| crystal | space group | case | functional | remark | E_surf [J/m^2] |
|---|---|---|---|---|---|
| CaZn2P2 (10-11) | No. 164 | 12.3 Å thick | r²SCAN | - | 1.06 |
| Ti2NiAs | P21/m | (001) surface, 13.1 Å film | DFT-LDA | doubtful: it includes the strain energy of another functional's geometry | 2.03 |
| TbAgTe2 (100) | No. 113 | 3.5 Å thick | r²SCAN | not the ground state | 0.54 |
| Ba5Ca (10-10) | No. 189 | 12.8 Å thick | HSE | doubtful: it includes the strain energy of another functional's geometry | 0.33 |
| LaPd2Ga (10-10) | No. 194 | 11.4 Å thick | vdW-DF3-opt1 | doubtful: it includes the strain energy of another functional's geometry | 1.58 |
| Ru2Al3 (110) | No. 139 | 4.3 Å thick | OFR2 | doubtful: it includes the strain energy of another functional's geometry | 2.26 |
| LaRuAsO (100) | No. 129 | 8.2 Å thick | HSE | doubtful: it includes the strain energy of another functional's geometry | 1.43 |
| Y2SnN | R-3m | (11-20) surface, 7.0 Å film | mBEEF | doubtful: it includes the strain energy of another functional's geometry | 1.12 |
| Pb3SSeTe | C2/m | (100) surface, 13.0 Å film | r2SCAN+rVV10 | doubtful: it includes the strain energy of another functional's geometry | 0.44 |
| RuRhAl2 (110) | No. 225 | 4.2 Å thick | HSEsol | doubtful: it includes the strain energy of another functional's geometry | 2.80 |
| barium manganese tetrafluoride (BaMnF4) | No. 36 | (010) surface plane, 15.1 Å thick | HSEsol | not the ground state; doubtful: it includes the strain energy of another functional's geometry | 0.33 |
| CaCuBi (110) | No. 216 | 4.7 Å thick | GGA-PBEsol | - | 0.77 |
| Ni3Bi2Te2 (001) | No. 12 | 11.5 Å thick | GGA-PBEsol | - | 0.45 |
| ordered Hf0.5Zr0.5NbN2 (11-20) | No. 156 | 7.6 Å thick | PET-MAD-S 1.6 (machine-learned potential) | - | 2.70 |
| Ti4InGeC2 | P-6m2 | (11-20) surface, 4.6 Å film | r2SCAN+SOC | doubtful: it includes the strain energy of another functional's geometry | 2.31 |
| Sc2Cu2In (100) | No. 127 | 3.6 Å thick | SCAN+rVV10 | doubtful: it includes the strain energy of another functional's geometry | 1.68 |
| BaAgZn2 (11-20) | No. 166 | 6.7 Å thick | MS-PBEl | doubtful: it includes the strain energy of another functional's geometry | 0.64 |
| CdIn4Sb4S (11-20) | No. 160 | 9.1 Å thick | r²SCAN | - | 0.38 |
| Ag3Sn (100) | No. 44 | 7.8 Å thick | MACE-MPA-0 (machine-learned potential) | - | 0.58 |
| tritin tetraoxide (Sn3O4) | No. 55 | (100) surface plane, 14.6 Å thick | vdW-DF-C09 | doubtful: it includes the strain energy of another functional's geometry | 0.48 |
| Sr3Ca4 (001) | No. 139 | 15.1 Å thick | GGA-PBEsol | - | 0.40 |
| Rh4InSn6 (001) | No. 121 | 14.5 Å thick | HISS | doubtful: it includes the strain energy of another functional's geometry | 1.14 |
| AuHgS (001) | No. 12 | 19.4 Å thick | PET-OMAD-S (machine-learned potential) | - | 0.59 |
| RhCuSe4 | P2/m | (100) surface, 19.2 Å film | r2SCAN+SOC | doubtful: it includes the strain energy of another functional's geometry | 0.46 |